Compound & Symmetry & System & Functional & Remark & Result \\
\hline
am-Ga$_2$O$_3$ & - & O atom (neighbours Ga at 1.95 Å (which has 3 O), Ga at 1.97 Å (5 O), Ga at 2.00 Å (4 O), Ga at 2.10 Å (5 O); 2.22 Å from the defect) at an O vacancy (charge 0; the missing O was bonded to 3 Ga; nearest metals Ga at 1.6 Å, Ga at 1.6 Å, Ga at 1.9 Å, Ga at 3.4 Å and Ga at 3.5 Å) & HSE06 ΔSCF on r2SCAN geometries & not checked against measurements; a learned potential made the glass & O 1s core-level shift (CLS) from the mean O binding energy in the pristine film 0.73 eV \\
amorphous SiO2 with 4.1 OH per nm² & - & (2,4-dimethylpentadienyl)(ethylcyclopentadienyl)ruthenium adsorbed on a full inhibitor layer of trimethoxy(propyl)silane (bound by Si(nPr)(OMe)3 + H* → SiC5H13O2* + CH4O; 2.8 per nm²), 1.45 nm² cell & transition-state theory on r2SCAN+rVV10 & not checked against measurements; one patch of a glass that a learned potential made; the slab has a lower form; with estimated vibrations & 150 °C rate constant for desorption as the intact molecule, as log10(k/s⁻¹) 12.6 \\
clean TiN(100) & - & reaction phenol → C6H5O* + H* (by C-H scission, on the surface's metal atoms), at a gas pressure of 10 Pa, in a 1.16 nm² simulation cell & transition-state theory on rev-vdW-DF2//r2SCAN+rVV10 & this method missed its lab check on sticking probabilities; with estimated vibrations & Arrhenius parameter E$_a$ for the rate constant from the adsorbed state at 250 °C 1.44 eV; base-10 logarithm of the unimolecular rate constant from the adsorbed state in s⁻¹ at 250 °C -1.3; log10 of the reverse rate constant in s⁻¹ at 250 °C 6.8; log10 of the reaction probability at 250 °C -10.5 \\
LuTe$_3$ & Cmcm, No. 63 & r2SCAN cell and atomic positions, with b > c > a & HSE06 & without dispersion, so weakly bound layers or chains may lie too far apart & ballistic-limit conductance per cross-sectional area, current crossing the (111) plane 0.417 ×10¹⁵ S/m² \\
gas-phase dissociative electron attachment e⁻ + WO2(OMe) → WO(OMe)⁻ + O & - & - & PBE0-D3(BJ)//ωB97X-D3(BJ) & not checked against measurements; a ground state's spin is unsure & E$_{th}$ (thermochemical, 0 K) 5.84 eV \\
gas-phase reaction Mo(OEt)5 → MoH(OEt)4 + MeCHO & - & - & r2SCAN-D4//PBE0-D3(BJ) & not checked against measurements; the saddle lies below the separated products & enthalpy of activation at 298 K (one step) 172.5 kJ/mol \\
gaseous TiOI2 & - & name: diiodooxotitanium & ωB97M-V//ωB97X-D3(BJ) & - & cation relaxation energy (E$_{rearranged}$ − E$_{neutral}$ geometry) -0.64 eV; E(anion, optimized) − E(anion, neutral geometry) -0.32 eV \\
WCl6 adsorbed on bare Rh(111) & - & coverage 1.01 per nm², intact & r2SCAN+rVV10 & at best metastable, as a reacted form is lower in r2SCAN+rVV10 & length of the shortest adsorbate-to-surface W-Rh bond 2.55 Å; length of the shortest adsorbate-to-surface Cl-Rh bond 2.35 Å; largest Δr(W–Cl) upon adsorption 0.278 Å \\